DFT results

RPBE run on S diffusion along the coincidence interface of Mo(001) with TiN(001), surface cell ratio 8:9, misorientation 45°, ε1 = -0.7% and ε2 = -0.7% in TiN (remark: the same calculation in r2SCAN missed its lab check; an idealized interface) finished: Em(S_Mo–V_Mo) along [010] = 1.99 eV, Em(S_Mo–V_Mo) along [-100] = 1.99 eV, diffusion barrier of the S interstitial or interstitialcy along [010] = 1.29 eV, diffusion barrier of the S interstitial or interstitialcy along [-100] = 1.29 eV